Computed values

formula  system  theory  remark  result
Hg-substituted InSb (F-43m, 3.12% Hg occupancy on the In site, 4.5×10²⁰ cm⁻³)  periodic doping, neutral charge state, lattice vectors held at pristine r2SCAN+rVV10 values, SOC off  LAK on r²SCAN geometries  not checked against measurements  E_VBM − EF of the pure host at equal hole concentration with a homogeneous compensating background charge 0.198 eV
C-substituted AlSb (F-43m, 3.12% C occupancy on the Sb site, 5.4×10²⁰ cm⁻³)  periodic doping, neutral charge state, lattice vectors held at pristine r2SCAN+rVV10 values, SOC off  HSE06 on r²SCAN geometries  not checked against measurements  Fermi level penetration into the valence band (rigid bands of the pure host, same hole density) 0.177 eV; D(EF) for rigid bands of the pure host at matched hole density 4.6e+21 per eV per cm³